Calculated properties

We ran GGA-PBEsol on the (100) surface of Ta5MoC6 (C2/m) (14.1 Å film) and found that its work function Φ is 4.27 eV.